{"formula": "ScZnIn", "sg": "Imm2", "xc": "r²SCAN", "electrons per atom (filled shells, Sc 3d)": 2.0, "band centre from the Fermi level (filled shells, Sc 3d) [eV]": -1.62, "electrons per atom (filled shells, Zn 3d)": 9.9, "band centre from the Fermi level (filled shells, Zn 3d) [eV]": -7.61, "electrons per atom (filled shells, In 5s)": 1.3, "band centre from the Fermi level (filled shells, In 5s) [eV]": -6.28}
{"formula": "BaMgZn₂Ga₂", "sg": "P3̄m1, no. 164", "xc": "r²SCAN", "electrons per atom (filled shells, Ba 5p)": 6.0, "band centre from the Fermi level (filled shells, Ba 5p) [eV]": -13.68, "electrons per atom (filled shells, Zn 3d)": 10, "band centre from the Fermi level (filled shells, Zn 3d) [eV]": -7.58, "electrons per atom (filled shells, Ga 4s)": 1.6, "band centre from the Fermi level (filled shells, Ga 4s) [eV]": -6.31}
{"formula": "BaNi2Cu3", "sg": "Cmcm", "xc": "r²SCAN", "absorption of a small sphere in water (400 to 700 nm) [μm²/μm³]": 19, "absorption of a small sphere in water (700 to 1350 nm) [μm²/μm³]": 5.0}
{"formula": "LaCu₃S₃", "sg": "P3̄1m, no. 162", "xc": "r²SCAN", "band centre from the valence band top (filled shells, S 3p) [eV]": -4.02}
{"formula": "MgFe₃Ru₃P₄", "sg": "P6̄m2, no. 187", "xc": "r²SCAN", "nearest neighbours (Fe–P) [Å]": 2.27, "nearest neighbours (Ru–P) [Å]": 2.38, "nearest neighbours (Mg–P) [Å]": 2.77}
{"formula": "Na3GdCl6", "sg": "R3", "xc": "r2SCAN+rVV10", "volume [Å³/atom]": 25.7}
{"formula": "NH₄NiPO₄·6H₂O", "sg": "Pmn2₁, no. 31", "xc": "r2SCAN+U+rVV10", "quadrupole coupling size (Ni) [MHz]": 10.0, "highest NQR line (Ni) [MHz]": 5.01, "field gradient Vzz (P) [×10²¹ V/m²]": 0.25, "field gradient's asymmetry (P)": 0.03}
{"formula": "Mo₂Fe₃B₂", "sg": "Cmmm, no. 65", "xc": "r²SCAN", "unscreened plasma energy of free electrons [eV]": 4.37, "least unscreened plasma energy over polarisations [eV]": 3.59, "lowest plasmon [eV]": 9.16, "sunlight absorbed by an opaque piece [%]": 41, "daylight through a 10 nm film [%]": 18, "width of hyperbolic range [eV]": 0.00}
{"formula": "CaRh2As2", "sg": "I4/mmm", "xc": "r²SCAN", "calculated band gap [eV]": 0.00}
{"formula": "K₂Ca₂OsO₆", "sg": "C2/m, no. 12", "xc": "r²SCAN", "hole mass (along a) [m_e]": 2.7, "hole mass (along b) [m_e]": 15}
{"formula": "NaMnSb", "sg": "P4/nmm, no. 129", "xc": "r2SCAN shifted to the HSE06 gap", "refractive index at 589 nm (across c)": 3.81, "refractive index at 589 nm (along c)": 3.61}
{"formula": "YbIn₂", "sg": "P6₃/mmc, no. 194", "xc": "r²SCAN", "mean interband ε2 from 800 to 2500 nm": 25}
{"formula": "SrMn₄P₂", "sg": "Cmmm, no. 65", "xc": "r²SCAN", "mean Bader charge (Sr) [e]": 1.46, "mean Bader charge (Mn) [e]": 0.34, "mean Bader charge (P) [e]": -1.40}
{"formula": "copper(II) sulfate", "sg": "Pban, no. 50", "xc": "r2SCAN+U+rVV10", "calculated band gap [eV]": 1.64}
{"formula": "MnC₁₀O₂N₈H₈", "sg": "P1̄, no. 2", "xc": "r2SCAN+rVV10", "bulk modulus [GPa]": 19}
{"formula": "Fe₂NbGe", "sg": "Fm3̄m, no. 225", "xc": "r²SCAN", "colour CIELAB (L*)": 75, "colour CIELAB (a*)": 5, "colour CIELAB (b*)": -2, "colour CIELAB (C*)": 6}
{"formula": "C10H10N6", "sg": "P-1", "xc": "r2SCAN+rVV10", "electrons per atom (filled shells, C 2p)": 2.8, "band centre from the valence band top (filled shells, C 2p) [eV]": -4.49, "electrons per atom (filled shells, H 1s)": 0.7, "band centre from the valence band top (filled shells, H 1s) [eV]": -6.05, "electrons per atom (filled shells, N 2p)": 3.2, "band centre from the valence band top (filled shells, N 2p) [eV]": -4.16}
{"formula": "MgInVO₄", "sg": "C2/m, no. 12", "xc": "r2SCAN+U", "hole mass (along b) [m_e]": 13, "hole mass (at 3° from a) [m_e]": 35}
{"formula": "SrNiCmO₄", "sg": "I4mm, no. 107", "xc": "HSE06", "sizes of the largest moments within atomic spheres (Cm) [μB]": 6.41, "sizes of the largest moments within atomic spheres (Ni) [μB]": 1.16}
{"formula": "ScWFe₄", "sg": "F4̄3m, no. 216", "xc": "r²SCAN", "permittivity at 633 nm (ε1)": -0.30, "permittivity at 633 nm (ε2)": 36}
{"formula": "CuHBS₃O₁₂", "sg": "P1̄, no. 2", "xc": "r2SCAN+U", "quadrupole coupling size (B) [MHz]": 0.302, "highest NQR line (B) [MHz]": 0.159}
{"formula": "YScPt₂Ga₄", "sg": "Amm2, no. 38", "xc": "r²SCAN", "electrons per atom (filled shells, Y 4d)": 2.1, "band centre from the Fermi level (filled shells, Y 4d) [eV]": -2.86, "electrons per atom (filled shells, Sc 3d)": 1.8, "band centre from the Fermi level (filled shells, Sc 3d) [eV]": -2.02, "electrons per atom (filled shells, Pt 5d)": 8.9, "band centre from the Fermi level (filled shells, Pt 5d) [eV]": -3.82}
{"formula": "CaPtAgGa₂", "sg": "P4/nmm, no. 129", "xc": "r²SCAN", "remark": "metallic, and in good metals electrons carry most of the heat", "bulk over shear modulus": 4.20, "longitudinal sound speed [km/s]": 3.77, "transverse sound speed [km/s]": 1.60, "mean sound speed [km/s]": 1.81, "Debye temperature [K]": 200, "minimum lattice thermal conductivity [W/(m K)]": 0.53}
{"formula": "potassium borohydride", "sg": "R3̄m, no. 166", "xc": "r²SCAN", "mean Bader basin volume (K) [Å³]": 20.9, "mean Bader basin volume (B) [Å³]": 4.2, "mean Bader basin volume (H) [Å³]": 11.5}